Computed values

Task: estimate the r2SCAN meta-GGA result for Ca2AuGa3 (No. 8) (uniaxial strain ∥ [001]: -0.8%).
Answer: near-Fermi-level density of states (DOS, window half-width ≈ 0.2 eV) 0.377 states/eV per atom, energy relative to the unstrained structure 0.263 meV per atom and stress along the uniaxial loading direction (positive for tension) -0.662 GPa

Q: What does DFT (PBEsol) give for LaAu2Pb2 (No. 139)?
A: The near-Fermi-level density of states (DOS, window half-width ≈ 0.2 eV) is 0.356 states/eV per atom.

Q: What does HSE06+D3(BJ) give for VTaCSe2 (No. 156) ((11-20) in-plane biaxial strain of +0.75%)?
A: The near-Fermi-level density of states (DOS, window half-width ≈ 0.2 eV) is 0.158 states/eV per atom, the energy relative to the unstrained structure is 1.162 meV per atom and the average in-plane stress (tensile positive) is 1.605 GPa.

Q: What does r2SCAN meta-GGA give for Ti4Ta4CrMo (No. 2)?
A: The near-Fermi-level density of states (DOS, window half-width ≈ 0.2 eV) is 1.164 states/eV per atom.

Q: What does HSEsol give for HfZrRu2Sb2 (No. 115) (uniaxial strain ∥ [110]: +1.2%)?
A: The near-Fermi-level density of states (DOS, window half-width ≈ 0.2 eV) is 0.999 states/eV per atom, the energy relative to the unstrained structure is 1.393 meV per atom and the stress along the uniaxial loading direction (positive for tension) is 1.925 GPa.

Task: estimate the r²SCAN+rVV10 result for Cr3N (No. 182).
Answer: near-Fermi-level density of states (DOS, window half-width ≈ 0.2 eV) 0.880 states/eV per atom

Task: estimate the DFT (PBEsol) result for YNbGe (P4/nmm).
Answer: near-Fermi-level density of states (DOS, window half-width ≈ 0.2 eV) 1.069 states/eV per atom, intraband plasma frequency ωp (isotropic average) 3.384 eV, Drude plasma frequency for light polarized in the basal plane 3.371 eV, c-axis Drude plasma frequency 3.408 eV, orientationally averaged ρλ figure of merit 11.88 10⁻¹⁶ Ω m² and ρ0λ within the basal plane 12.52 10⁻¹⁶ Ω m²

Task: estimate the OFR2 result for TaNbZnNi (No. 99).
Answer: near-Fermi-level density of states (DOS, window half-width ≈ 0.2 eV) 0.829 states/eV per atom and average Fermi velocity 3.360 10⁵ m/s

Task: estimate the HSEsol result for MgTi5 (No. 187).
Answer: near-Fermi-level density of states (DOS, window half-width ≈ 0.2 eV) 0.536 states/eV per atom

Task: estimate the DFT (PBEsol) result for Au3Ga2B (No. 25) (lattice fixed to that of Ir3Ga2B).
Answer: near-Fermi-level density of states (DOS, window half-width ≈ 0.2 eV) 0.297 states/eV per atom, intraband plasma frequency ωp (isotropic average) 6.059 eV and orientationally averaged ρλ figure of merit 11.47 10⁻¹⁶ Ω m²

Q: What does r2SCAN meta-GGA give for BaMgAl3 (No. 119) (uniaxial strain ∥ [100]: +1%)?
A: The near-Fermi-level density of states (DOS, window half-width ≈ 0.2 eV) is 0.351 states/eV per atom, the energy relative to the unstrained structure is 0.567 meV per atom and the stress along the uniaxial loading direction (positive for tension) is 0.738 GPa.

Q: What does MS-PBEl give for BaCaSb2N2 (No. 115) (remark: doubtful)?
A: The near-Fermi-level density of states (DOS, window half-width ≈ 0.2 eV) is 0.381 states/eV per atom.

Q: What does r²SCAN+SOC give for Ti2InC MAX phase?
A: The near-Fermi-level density of states (DOS, window half-width ≈ 0.2 eV) is 0.293 states/eV per atom.

Task: estimate the DFT (PBEsol) result for PbHgBe2Te4 (No. 156).
Answer: near-Fermi-level density of states (DOS, window half-width ≈ 0.2 eV) 0.267 states/eV per atom

Q: What does rSCAN give for Ca2AuB (No. 160)?
A: The near-Fermi-level density of states (DOS, window half-width ≈ 0.2 eV) is 0.626 states/eV per atom and the average Fermi velocity is 4.091 10⁵ m/s.

Q: What does rev-vdW-DF2 give for rock-salt tantalum carbide (No. 225) ((110) in-plane biaxial strain of +1.6%)?
A: The near-Fermi-level density of states (DOS, window half-width ≈ 0.2 eV) is 0.319 states/eV per atom, the average Fermi velocity is 9.368 10⁵ m/s and the average in-plane stress (tensile positive) is 10.08 GPa.